DFT results

crystal & space group & functional & result \\
\hline
NpBrClF & No. 160 & r²SCAN+rVV10 & mean atoms-in-molecules (AIM) basin volume for Np 19.4 Å³; mean atoms-in-molecules (AIM) basin volume for Br 36.1 Å³; mean atoms-in-molecules (AIM) basin volume for Cl 30.7 Å³; mean atoms-in-molecules (AIM) basin volume for F 11.3 Å³ \\
LaY3Mg & No. 12 & DFT-r2SCAN & mean atoms-in-molecules (AIM) basin volume for La 35.2 Å³; mean atoms-in-molecules (AIM) basin volume for Y 31.8 Å³; mean atoms-in-molecules (AIM) basin volume for Mg 31.6 Å³ \\
Hf2ZrSn & P4/mmm & DFT-r2SCAN & mean atoms-in-molecules (AIM) basin volume for Hf 19.9 Å³; mean atoms-in-molecules (AIM) basin volume for Zr 18.4 Å³; mean atoms-in-molecules (AIM) basin volume for Sn 29.0 Å³ \\
BaPd4In4 & No. 87 & DFT-r2SCAN & mean atoms-in-molecules (AIM) basin volume for Ba 32.0 Å³; mean atoms-in-molecules (AIM) basin volume for Pd 25.4 Å³; mean atoms-in-molecules (AIM) basin volume for In 20.8 Å³ \\
In8Sn3Bi2 & C2/m & DFT-r2SCAN & mean atoms-in-molecules (AIM) basin volume for In 26.8 Å³; mean atoms-in-molecules (AIM) basin volume for Sn 28.9 Å³; mean atoms-in-molecules (AIM) basin volume for Bi 35.2 Å³ \\
Sr2RhPuO6 & No. 14 & r²SCAN+U & mean atoms-in-molecules (AIM) basin volume for Sr 16.2 Å³; mean atoms-in-molecules (AIM) basin volume for Rh 11.7 Å³; mean atoms-in-molecules (AIM) basin volume for Pu 14.4 Å³; mean atoms-in-molecules (AIM) basin volume for O 12.9 Å³ \\
Sc8As3Te4S & R-3m & DFT-r2SCAN & mean atoms-in-molecules (AIM) basin volume for Sc 11.8 Å³; mean atoms-in-molecules (AIM) basin volume for As 30.9 Å³; mean atoms-in-molecules (AIM) basin volume for Te 36.7 Å³; mean atoms-in-molecules (AIM) basin volume for S 27.1 Å³ \\
CrPd15In4 & No. 123 & DFT-r2SCAN & mean atoms-in-molecules (AIM) basin volume for Cr 10.8 Å³; mean atoms-in-molecules (AIM) basin volume for Pd 16.4 Å³; mean atoms-in-molecules (AIM) basin volume for In 14.6 Å³ \\
Sc3Fe2Ga6 & No. 62 & DFT-r2SCAN & mean atoms-in-molecules (AIM) basin volume for Sc 11.6 Å³; mean atoms-in-molecules (AIM) basin volume for Fe 14.4 Å³; mean atoms-in-molecules (AIM) basin volume for Ga 19.0 Å³ \\
CaYAu2In4 & No. 38 & DFT-r2SCAN & mean atoms-in-molecules (AIM) basin volume for Ca 14.5 Å³; mean atoms-in-molecules (AIM) basin volume for Y 17.6 Å³; mean atoms-in-molecules (AIM) basin volume for Au 27.9 Å³; mean atoms-in-molecules (AIM) basin volume for In 24.3 Å³ \\
GaAsO3 & No. 8 & DFT-r2SCAN & mean atoms-in-molecules (AIM) basin volume for Ga 7.6 Å³; mean atoms-in-molecules (AIM) basin volume for As 15.3 Å³; mean atoms-in-molecules (AIM) basin volume for O 13.2 Å³ \\
CaGa2Te4 & No. 66 & r²SCAN+rVV10 & mean atoms-in-molecules (AIM) basin volume for Ca 15.9 Å³; mean atoms-in-molecules (AIM) basin volume for Ga 16.4 Å³; mean atoms-in-molecules (AIM) basin volume for Te 41.6 Å³ \\
Co2ZrAl & Fm-3m & DFT-r2SCAN & mean atoms-in-molecules (AIM) basin volume for Co 17.2 Å³; mean atoms-in-molecules (AIM) basin volume for Zr 12.8 Å³; mean atoms-in-molecules (AIM) basin volume for Al 9.0 Å³ \\
FeAm4OS6 & No. 186 & DFT-r2SCAN & mean atoms-in-molecules (AIM) basin volume for Fe 10.9 Å³; mean atoms-in-molecules (AIM) basin volume for Am 19.2 Å³; mean atoms-in-molecules (AIM) basin volume for O 11.7 Å³; mean atoms-in-molecules (AIM) basin volume for S 24.2 Å³ \\
Mg8Bi & No. 139 & DFT-r2SCAN & mean atoms-in-molecules (AIM) basin volume for Mg 19.6 Å³; mean atoms-in-molecules (AIM) basin volume for Bi 53.6 Å³ \\
Y2Co4AlGe3 & No. 115 & DFT-r2SCAN & mean atoms-in-molecules (AIM) basin volume for Y 14.8 Å³; mean atoms-in-molecules (AIM) basin volume for Co 16.2 Å³; mean atoms-in-molecules (AIM) basin volume for Al 8.1 Å³; mean atoms-in-molecules (AIM) basin volume for Ge 18.4 Å³ \\
C5H5CuIN3O2 & No. 14 & r²SCAN+rVV10 & mean atoms-in-molecules (AIM) basin volume for Cu 13.9 Å³; mean atoms-in-molecules (AIM) basin volume for C 9.3 Å³; mean atoms-in-molecules (AIM) basin volume for O 17.9 Å³; mean atoms-in-molecules (AIM) basin volume for N 12.5 Å³; mean atoms-in-molecules (AIM) basin volume for H 4.9 Å³; mean atoms-in-molecules (AIM) basin volume for I 40.8 Å³ \\
LiInSnCl4 & No. 11 & r²SCAN+rVV10 & mean atoms-in-molecules (AIM) basin volume for Li 3.5 Å³; mean atoms-in-molecules (AIM) basin volume for In 30.7 Å³; mean atoms-in-molecules (AIM) basin volume for Sn 25.9 Å³; mean atoms-in-molecules (AIM) basin volume for Cl 33.0 Å³ \\
K3DyV2O8 & No. 164 & DFT-r2SCAN & mean atoms-in-molecules (AIM) basin volume for K 19.5 Å³; mean atoms-in-molecules (AIM) basin volume for Dy 13.4 Å³; mean atoms-in-molecules (AIM) basin volume for V 7.5 Å³; mean atoms-in-molecules (AIM) basin volume for O 17.6 Å³ \\
Na4SrSb2 & No. 166 & r²SCAN+rVV10 & mean atoms-in-molecules (AIM) basin volume for Na 11.5 Å³; mean atoms-in-molecules (AIM) basin volume for Sr 22.8 Å³; mean atoms-in-molecules (AIM) basin volume for Sb 68.7 Å³ \\
RbKF3 & No. 74 & DFT-r2SCAN & mean atoms-in-molecules (AIM) basin volume for Rb 25.0 Å³; mean atoms-in-molecules (AIM) basin volume for K 20.1 Å³; mean atoms-in-molecules (AIM) basin volume for F 17.5 Å³ \\
Ra6TeS5 & C2/m & r²SCAN+rVV10 & mean atoms-in-molecules (AIM) basin volume for Ra 32.9 Å³; mean atoms-in-molecules (AIM) basin volume for Te 52.9 Å³; mean atoms-in-molecules (AIM) basin volume for S 39.8 Å³ \\
La4AgZn & No. 123 & DFT-r2SCAN & mean atoms-in-molecules (AIM) basin volume for La 31.1 Å³; mean atoms-in-molecules (AIM) basin volume for Ag 32.0 Å³; mean atoms-in-molecules (AIM) basin volume for Zn 29.1 Å³ \\
Rb8Bi2Se & No. 71 & r²SCAN+rVV10 & mean atoms-in-molecules (AIM) basin volume for Rb 33.6 Å³; mean atoms-in-molecules (AIM) basin volume for Bi 76.3 Å³; mean atoms-in-molecules (AIM) basin volume for Se 58.8 Å³ \\